We ran HSE06 on r2SCAN geometries on an H that isn't a hydroxyl's at an O vacancy holding one H (charge 0; with one electron trapped on metals) in non-crystalline In–Ga–Zn oxide with [In]:[Ga]:[Zn] = 2:1:3 (remark: not checked against measurements; a learned potential made the glass; such forms are almost never the stable ones; most sites may ionize in a larger cell; some sites aren't minima in HSE06; some sites have a separate and much higher structure than the next lower charge's) and found that its isotropic ¹H hyperfine coupling (mean over 10 sites) is 46 MHz, its isotropic ¹H hyperfine coupling (lowest of 10 sites) is 2.0 MHz, its isotropic ¹H hyperfine coupling (highest of 10 sites) is 124 MHz and its scatter (1σ) of the isotropic ¹H hyperfine coupling (over 10 sites) is 40 MHz. We ran LAK on r2SCAN geometries on an H that isn't a hydroxyl's at an O vacancy holding one H (charge 0; with one electron trapped on metals) in amorphous ternary oxide containing indium and zinc in a mole ratio of 1 to 1 (remark: not checked against measurements; a learned potential made the glass; such forms are almost never the stable ones; some sites may ionize in a larger cell; some sites have a separate and much higher structure than the next lower charge's) and found that its isotropic ¹H hyperfine coupling (mean over 6 sites) is 67 MHz, its isotropic ¹H hyperfine coupling (lowest of 6 sites) is 18 MHz, its isotropic ¹H hyperfine coupling (highest of 6 sites) is 226 MHz and its scatter (1σ) of the isotropic ¹H hyperfine coupling (over 6 sites) is 79 MHz. When an H atom (neighbours In at 1.85 Å (which has 4 O); nearest O at 2.59 and 2.70 Å) at an O vacancy with one H 2.3 Å away (charge 0; as H on metal; the missing O was bonded to 3 In and 1 Zn; the metals nearest to the vacant site are In at 1.9 Å, In at 2.0 Å, In at 2.7 Å, Zn at 2.7 Å and In at 3.4 Å) in non-crystalline In–Ga–Zn oxide with [In]:[Ga]:[Zn] = 5:1:3 is calculated with r²SCAN (remark: not checked against measurements; a learned potential made the glass; the structure isn't a minimum in HSE06; this form is never the stable one in HSE06), the isotropic ¹H hyperfine coupling is 95.8 MHz, the principal ¹H hyperfine value (smallest in size) is 94.0 MHz, the principal ¹H hyperfine value (middle in size) is 95.2 MHz and the principal ¹H hyperfine value (largest in size) is 98.2 MHz. We ran HSE06 on r2SCAN geometries on an H atom (neighbours Zn at 1.75 Å (which has 3 O), In at 1.88 Å (4 O); nearest O at 2.65 and 2.68 Å) at an O vacancy holding one H (charge 0; as H on metal; the missing O was bonded to 2 In and 1 Zn; nearest metals In at 2.0 Å, Zn at 2.1 Å, In at 2.6 Å, Ga at 3.2 Å and Ga at 3.3 Å) in amorphous InGaZnO4 (cooled at 270 K/ps) (remark: not checked against measurements; a learned potential made the glass; it may ionize in a larger cell; this form is never the stable one in HSE06) and found that its isotropic ¹H hyperfine coupling is 10.5 MHz, its principal ¹H hyperfine value (smallest in size) is 8.9 MHz, its principal ¹H hyperfine value (middle in size) is 9.2 MHz and its principal ¹H hyperfine value (largest in size) is 13.3 MHz. When an H atom (neighbours Zn at 1.73 Å (which has 3 O), Ga at 1.81 Å (3 O); nearest O at 2.55 and 2.77 Å) at an O vacancy holding one H (charge 0; as H on metal; the missing O was bonded to 2 Ga and 1 Zn; nearest metals Ga at 1.6 Å, Ga at 1.9 Å, Zn at 2.3 Å, Ga at 3.0 Å and Ga at 3.3 Å) in amorphous ternary oxide containing gallium and zinc in a mole ratio of 5 to 1 is calculated with LAK on r2SCAN geometries (remark: not checked against measurements; a learned potential made the glass; this form is never the stable one in HSE06), the isotropic ¹H hyperfine coupling is 255 MHz, the principal ¹H hyperfine value (smallest in size) is 249 MHz, the principal ¹H hyperfine value (middle in size) is 250 MHz and the principal ¹H hyperfine value (largest in size) is 265 MHz. When an H that isn't a hydroxyl's at an O vacancy holding one H (charge 0; with one electron trapped on metals) in non-crystalline In–Ga–Zn oxide with [In]:[Ga]:[Zn] = 1:1:4 is calculated with HSE06 on r2SCAN geometries (remark: not checked against measurements; a learned potential made the glass; such forms are almost never the stable ones; most sites may ionize in a larger cell; some sites have a separate and much higher structure than the next lower charge's), the isotropic ¹H hyperfine coupling (mean over 11 sites) is 69 MHz, the isotropic ¹H hyperfine coupling (lowest of 11 sites) is 5.0 MHz, the isotropic ¹H hyperfine coupling (highest of 11 sites) is 136 MHz, the scatter (1σ) of the isotropic ¹H hyperfine coupling (over 11 sites) is 50 MHz, the isotropic ¹H hyperfine coupling (mean over the 3 sites where it's bonded to 1 In and 1 Zn) is 81 MHz and the isotropic ¹H hyperfine coupling (mean over the 3 sites where it's bonded to 2 Zn) is 75 MHz. We ran r²SCAN on an H atom (neighbours Ga at 1.63 Å (which has 4 O), Zn at 1.91 Å (4 O); nearest O at 2.35 and 2.44 Å) at an O vacancy with one H 3.2 Å away (charge 0; as H on metal; the missing O was bonded to 2 Ga and 1 Zn; the metals nearest to the vacant site are Ga at 1.8 Å, In at 1.9 Å, Zn at 1.9 Å, Ga at 3.2 Å and Ga at 3.3 Å) in non-crystalline In–Ga–Zn oxide with [In]:[Ga]:[Zn] = 2:1:1 (remark: not checked against measurements; a learned potential made the glass; this form is never the stable one in HSE06) and found that its isotropic ¹H hyperfine coupling is 7.4 MHz, its principal ¹H hyperfine value (smallest in size) is 6.0 MHz, its principal ¹H hyperfine value (middle in size) is 6.7 MHz and its principal ¹H hyperfine value (largest in size) is 9.5 MHz. We ran r²SCAN on an H atom (neighbours Zn at 1.62 Å (which has 3 O), Zn at 1.81 Å (4 O), Zn at 1.90 Å (4 O); nearest O at 2.30 and 2.56 Å) at an O vacancy with one H 4.0 Å away (charge 0; as H on metal; the missing O was bonded to 4 Zn; the metals nearest to the vacant site are Zn at 1.7 Å, Zn at 1.9 Å, Zn at 2.0 Å, In at 2.5 Å and Zn at 3.2 Å) in non-crystalline In–Ga–Zn oxide with [In]:[Ga]:[Zn] = 5:1:6 (remark: not checked against measurements; a learned potential made the glass; it may ionize in a larger cell; this form is never the stable one in HSE06) and found that its isotropic ¹H hyperfine coupling is 28.3 MHz, its principal ¹H hyperfine value (smallest in size) is 27.3 MHz, its principal ¹H hyperfine value (middle in size) is 28.1 MHz and its principal ¹H hyperfine value (largest in size) is 29.7 MHz. When an H atom (neighbours Ga at 1.70 Å (which has 3 O), Zn at 1.74 Å (2 O); nearest O at 2.56 and 2.90 Å) at an O vacancy holding one H (charge 0; as H on metal; the missing O was bonded to 2 Ga and 1 Zn; nearest metals Zn at 1.6 Å, Ga at 1.9 Å, Ga at 2.1 Å, Zn at 3.1 Å and Zn at 3.5 Å) in amorphous ternary oxide containing gallium and zinc in a mole ratio of 1 to 2 is calculated with LAK on r2SCAN geometries (remark: not checked against measurements; a learned potential made the glass; this form is never the stable one in HSE06), the isotropic ¹H hyperfine coupling is 103 MHz, the principal ¹H hyperfine value (smallest in size) is 98.0 MHz, the principal ¹H hyperfine value (middle in size) is 100 MHz and the principal ¹H hyperfine value (largest in size) is 111 MHz. We ran HSE06 on r2SCAN geometries on an H atom (neighbours Ga at 1.60 Å (which has 3 O), In at 2.06 Å (5 O); nearest O at 2.66 and 2.69 Å) at an O vacancy holding one H (charge 0; as H on metal; the missing O was bonded to 1 In and 2 Ga; nearest metals Ga at 1.7 Å, In at 2.2 Å, Ga at 2.9 Å, Ga at 3.2 Å and Ga at 3.6 Å) in non-crystalline In–Ga–Zn oxide with [In]:[Ga]:[Zn] = 1:4:1 (remark: not checked against measurements; a learned potential made the glass; it may ionize in a larger cell; this form is never the stable one in HSE06) and found that its isotropic ¹H hyperfine coupling is 3.3 MHz, its principal ¹H hyperfine value (smallest in size) is 2.1 MHz, its principal ¹H hyperfine value (middle in size) is 2.4 MHz and its principal ¹H hyperfine value (largest in size) is 5.3 MHz. When an H atom (neighbours Ga at 1.58 Å (which has 3 O), Ga at 1.99 Å (3 O); nearest O at 2.66 and 2.67 Å) at an O vacancy holding one H (charge 0; as H on metal; the missing O was bonded to 2 Ga and 1 Zn; nearest metals Ga at 1.7 Å, Ga at 1.9 Å, Zn at 2.6 Å, Ga at 3.0 Å and Ga at 3.2 Å) in non-crystalline In–Ga–Zn oxide with [In]:[Ga]:[Zn] = 1:2:1 is calculated with HSE06 on r2SCAN geometries (remark: not checked against measurements; a learned potential made the glass; it may ionize in a larger cell; this form is never the stable one in HSE06), the isotropic ¹H hyperfine coupling is 24 MHz, the principal ¹H hyperfine value (smallest in size) is 13.7 MHz, the principal ¹H hyperfine value (middle in size) is 14.1 MHz and the principal ¹H hyperfine value (largest in size) is 44.3 MHz. We ran HSE06 on r2SCAN geometries on an H atom (neighbours Zn at 1.69 Å (which has 3 O), Zn at 1.75 Å (4 O); nearest O at 2.57 and 2.82 Å) at an O vacancy with one H 4.7 Å away (charge 0; as H on metal; the missing O was bonded to 1 In and 2 Zn; the metals nearest to the vacant site are In at 1.6 Å, Zn at 2.2 Å, Zn at 2.4 Å, Zn at 3.1 Å and Ga at 3.4 Å) in non-crystalline In–Ga–Zn oxide with [In]:[Ga]:[Zn] = 1:1:2 (remark: not checked against measurements; a learned potential made the glass; it may ionize in a larger cell; this form is never the stable one in HSE06) and found that its isotropic ¹H hyperfine coupling is 9.7 MHz, its principal ¹H hyperfine value (smallest in size) is 8.8 MHz, its principal ¹H hyperfine value (middle in size) is 9.3 MHz and its principal ¹H hyperfine value (largest in size) is 10.9 MHz. When an H atom (neighbours Zn at 1.57 Å (which has 3 O), In at 2.16 Å (5 O); nearest O at 2.81 and 2.98 Å) at an O vacancy holding one H (charge 0; as H on metal; the missing O was bonded to 3 In and 1 Zn; nearest metals In at 1.9 Å, In at 2.4 Å, Zn at 2.5 Å, In at 2.6 Å and Zn at 3.6 Å) in non-crystalline In–Ga–Zn oxide with [In]:[Ga]:[Zn] = 4:2:3 is calculated with LAK on r2SCAN geometries (remark: not checked against measurements; a learned potential made the glass; it may ionize in a larger cell; this form is never the stable one in HSE06), the isotropic ¹H hyperfine coupling is 99 MHz, the principal ¹H hyperfine value (smallest in size) is 95.0 MHz, the principal ¹H hyperfine value (middle in size) is 96.0 MHz and the principal ¹H hyperfine value (largest in size) is 107 MHz. When an H atom (neighbours Ga at 1.60 Å (which has 3 O); nearest O at 2.69 and 2.76 Å) at an O vacancy holding one H (charge 0; as H on metal; the missing O was bonded to 2 Ga and 1 Zn; nearest metals Ga at 1.8 Å, Ga at 2.0 Å, Zn at 2.4 Å, Ga at 3.6 Å and Ga at 3.6 Å) in amorphous Ga-Zn oxide (Ga:Zn = 2:1) is calculated with r²SCAN (remark: not checked against measurements; a learned potential made the glass; it may ionize in a larger cell; this form is never the stable one in HSE06), the isotropic ¹H hyperfine coupling is 21 MHz, the principal ¹H hyperfine value (smallest in size) is 10.2 MHz, the principal ¹H hyperfine value (middle in size) is 10.7 MHz and the principal ¹H hyperfine value (largest in size) is 42.1 MHz. When an H atom (neighbours Ga at 1.70 Å (which has 5 O), Ga at 1.76 Å (4 O); nearest O at 2.37 and 2.40 Å) at an O vacancy holding one H (charge 0; as H on metal; the missing O was bonded to 4 Ga; nearest metals Ga at 1.7 Å, Ga at 2.0 Å, Ga at 2.1 Å, Ga at 2.1 Å and Ga at 3.3 Å) in amorphous ternary oxide containing indium and gallium in a mole ratio of 1 to 2 is calculated with r²SCAN (remark: not checked against measurements; a learned potential made the glass; this form is never the stable one in HSE06), the isotropic ¹H hyperfine coupling is 11.8 MHz, the principal ¹H hyperfine value (smallest in size) is 10.4 MHz, the principal ¹H hyperfine value (middle in size) is 11.0 MHz and the principal ¹H hyperfine value (largest in size) is 14.0 MHz.